Simulation summary

We ran HSE06 (partly with r2SCAN force constants) + T-matrix on Zn-site Ce (CeZn) in rhombohedral ZnInGaO4 (R3m) (ordered structure, +2 charge state) (remark: not checked against measurements; the defect's scattering is probably a little low; a charged defect's resonance can depend on the cell's size; the real, disordered material conducts heat much less well) and found that its lowest-lying phonon scattering resonance frequency, phase-shift derived, sharp or broad is 2.0 THz.
We ran r2SCAN+rVV10 on a free-standing Hf0.5Zr0.5O2 slab (parent phase: polar orthorhombic Pca21, orientation: (100), cation layers: 6) (polar axis along c, alternating Hf and Zr planes, 3 H2O adsorbed per 26 Å² surface cell on each side) (remark: not checked against measurements; the bare film is only metastable; some molecules are loosely bound and turn easily; sensitive to the arrangement of H) and found that its ionisation potential shift relative to the clean slab (measured from the bulk valence band maximum, averaged over the two faces) is -1.98 eV.
When the band of the umbrella of CH3 bonded to Pt (the higher in wavenumber of 2 such; one mode per cell) at the reacting site after the step Pt(MeCp)Me3 → C9H15Pt* + H* (Pt(MeCp)Me3 dissociates at a C-H bond of the ring's methyl) on Ru(0001), with a quarter layer of O in hcp hollows (2×2) (1.0 nm² cell) is calculated with r2SCAN+rVV10 (remark: such values missed their lab check in r2SCAN+rVV10; the product may have lower forms), the harmonic wavenumber is 1277 cm^-1 and the harmonic freq. (deuterated, H → D) is 977 cm^-1.
We ran r2SCAN+rVV10 on rev-vdW-DF2 geometries on an ordered monolayer of the amine C10H6F17N (R-NH2 → RNH2*, R = 1H,1H,2H,2H-perfluorodecyl) on bare Cu(110) (3.72 molecules per nm², 2 per cell) (remark: not checked against measurements; a thicker slab binds a little more weakly) and found that its ΔE_rxn per molecule (vs uncoated surface + gas, negative if favourable) is -1.88 eV.
When Nb-site Sr (SrNb) in B-Nb2O5 is calculated with HSE06 (remark: a charge may not be stable), the full width at half maximum of the emission band at room temperature for electron capture at charge 0 is 0.82 eV.
When a surface O atom (bonded to 2 La, and to Zr of the adsorbate; 0.1 Å below the adsorbate-free surface's top heavy atom; one of 2 alike) beside the adsorbed product of the step O-H* + O-Zr(NMe2)3* → (O)2Zr(NMe2)2* + HNMe2 (earlier: Zr(NMe2)4 binds at O-H and loses NMe2 as HNMe2) on hydroxylated h-La2O3(0001) with 10.0 OH nm⁻² (at a coverage of 0.83/nm²) is calculated with r2SCAN on r2SCAN+rVV10 geometries (remark: one of several forms of this termination; the surface is metastable, as it has a lower form; the product may have lower forms), the Bader charge on O in the ground state is -1.32 e and the range (max − min) of O 1s shifts over like atoms in the initial-state approximation is 0.14 eV.
When the gas-phase ligand-exchange reaction WCl6 + GeH4 → WHCl5 + GeH3Cl is calculated with ωB97X-D3(BJ), the first reactant's reacting W–Cl bond length is 2.27 Å, the Mayer bond order of the first reactant's reacting tungsten–chlorine bond is 1.17, the Hirshfeld charge of W in the first reactant is 0.57 e, the length of the reacting Ge–H bond in the second reactant is 1.53 Å, the Mayer bond order of the reacting Ge-H bond in the second reactant is 0.96 and the Hirshfeld (stockholder) charge of germanium in the second reactant is 0.24 e.
We ran HSE06-D3//r2SCAN+rVV10 on SiMe3(NMe2) adsorbed on Ge(100)-(2×1), with one SH and one H on each dimer, and every SH on the same side of the row (coverage 0.78 per nm², reacted: SiC5H16N (with H from the surface, unbound)) (remark: not checked against measurements; other products may be lower) and found that its reactive adsorption energy from the gas (negative if exothermic) is -0.88 eV.
When Rh(CH2CHCH2)(CO)2 adsorbed on (110)-oriented, Al/Rh-terminated RhAl after prior adsorption of 7.9 H atoms per nm² (slab cell with a surface area of 1.01 nm²) is calculated with rev-vdW-DF2, the shortest adsorbate-to-substrate Rh–Al bond distance is 2.46 Å, the shortest Rh_ads–Rh_surf distance is 2.81 Å, the shortest adsorbate-to-substrate C–Rh bond distance is 1.99 Å, the max. Rh-C bond length (adsorbate) is 2.20 Å, the C-C bond length of the adsorbed species is 1.41 Å and the C–O bond distance in the adsorbate is 1.18 Å.
We ran HSE06 + one-dimensional multiphonon theory on Ga-site Ca (CaGa) in monoclinic Ga2O3 (6-fold O-coordinated Ga site, mean distance 2.00 Å, total magnetic moment 1 μB for q = 0 and 0 μB for q = -1) (remark: the host also self-traps holes; from an extrapolated curve; near or past the s-wave limit, so it only shows fast capture; such values missed their lab check badly, and real capture can be far faster) and found that its direct multiphonon hole capture cross-section at room temperature, charge state -1 is 1.3e-12 cm², its direct multiphonon hole capture cross-section at 150 K, charge state -1 is 2.9e-12 cm², its direct multiphonon hole capture cross-section at 450 K, charge state -1 is 7.8e-13 cm², its nonradiative hole capture coefficient at room temperature, direct multiphonon emission, for a centre initially in charge state -1 is 7.9e-06 cm³/s and its thermal activation energy of σp near 300 K, hole capture by the defect in charge state -1 is -0.03 eV.
When an In atom (bonded to 5 O at 2.05 to 2.29 Å) in amorphous oxide with a metal composition of In:Ga:Zn = 2:1:2 (sample 5, generated by quenching, no defect introduced) is calculated with r2SCAN with semicore states (remark: such values missed their lab check, which had only other elements; a learned potential made the glass), the C_Q(¹¹⁵In) is 246 MHz.
When gaseous SF (name: sulfur monofluoride) is calculated with G0W0@ωB97X-D3(BJ)//ωB97X-D3(BJ) (remark: not checked against measurements), the BE of occupied level 7 (levels counted from the highest, degeneracies grouped) is 17.5 eV, the BE of occupied level 8 (levels counted from the highest, degeneracies grouped) is 17.6 eV, the BE of occupied level 9 (levels counted from the highest, degeneracies grouped) is 22.8 eV, the BE of occupied level 10 (levels counted from the highest, degeneracies grouped) is 23.7 eV and the BE of occupied level 11 (levels counted from the highest, degeneracies grouped) is 38.6 eV.
We ran PBEsol on F interstitial in a TiN(001)/monoclinic HfO2(010)/TiN(001) stack containing 7.5 additional O per nm² (in the electrode, 2.4 Å from interface 1, 9.4×10¹³ cm⁻²) (remark: one site in one model; the defect moves or rebonds away from this site) and found that its net Bader charge of the F atom is -0.85 e.
When the reaction Al(hfac)(CH3)2* → Al(hfac)(CH3)* + CH3* on Al/Cu-terminated η2-CuAl(001) (axes b < c < a) (hfac: hexafluoroacetylacetonate) is calculated with optB88-vdW//rev-vdW-DF2 (remark: this method puts whole depositions too far uphill), the ΔE of reaction with adsorbates at infinite separation is -0.59 eV.
We ran HSE06 ΔSCF on r2SCAN+rVV10 geometries on a surface Ti atom (bonded to 5 O, and to O of the adsorbate; 1.6 Å below the adsorbate-free surface's top heavy atom) beside intact adsorbed MeCHO on hydroxylated anatase TiO2(001) surface (4.7 terminal OH/nm²) (at a coverage of 0.78/nm²) (remark: the real surface's full reconstruction is left out; at best metastable, as a reacted form is lower; less sure for a transition metal in a compound) and found that its Ti 2p3/2 binding energy shift relative to the substrate peak is -0.10 eV.
When an O atom (bonded to 1 Ga and 2 Zn; 3.04 Å from the defect) at an O vacancy (charge 0; the missing O was bonded to 2 Ga and 2 Zn; nearest metals Ga at 1.5 Å, Zn at 1.5 Å, Ga at 1.9 Å, Zn at 2.9 Å and Ga at 3.5 Å) in a-GaZnO (Ga:Zn = 1:2) is calculated with r2SCAN (remark: such values missed their lab check; a learned potential made the glass), the C_Q (e²qQ/h) of ¹⁷O is 3.26 MHz and the quadrupole asymmetry parameter η is 0.65.